{"compound": "hydroxylated (101) face of α-cristobalite SiO2 with 4.9 OH nm⁻² present as single silanols", "system": "band of the twist of CH2 bonded to two C (mixed with the rock of CH3 bonded to C; one mode per cell) at the reacting site before the step O-Ru(EtCp)* + N2H4 → O-Ru(NHNH2)* + EtCpH (earlier: Ru(EtCp)(dmpd) binds at O-H and loses dmpd as Hdmpd; dmpd = 2,4-dimethylpentadienyl), 1.6 nm² cell", "method": "r2SCAN+rVV10", "band composition (share of the assigned motion) [%]": 55}
{"compound": "(0001)-oriented α-Al2O3 with a hydroxylated surface (15.3 bridging OH sites/nm²)", "system": "band of the twist of CH2 bonded to two C (mixed with the wag of CH2 bonded to two C; C-C stretch of CH2 bonded to two C; the higher in wavenumber of 2 such; 2 modes per cell) at the reacting site after the step Ru(chd)(CO)3 → Ru(chd)(CO)2* + CO (chd = 1,3-cyclohexadiene), 1.4 nm² cell", "method": "r2SCAN+rVV10", "remark": "the product may have lower forms", "band composition (share of the assigned motion) [%]": 35}